{"compound": "Ti(N(CH3)2)2(NH) adsorbed on N/Ti-terminated TiN(100)", "method": "rev-vdW-DF2", "minimum bond length from adsorbed-species titanium to surface nitrogen [angstrom]": 1.97, "shortest Ti(adsorbate)–Ti(surface) bond length [angstrom]": 2.75, "minimum bond length from adsorbed-species nitrogen to surface titanium [angstrom]": 2.10, "max. Ti-N bond length (adsorbate) [angstrom]": 2.07, "max. C-N bond length (adsorbate) [angstrom]": 1.47}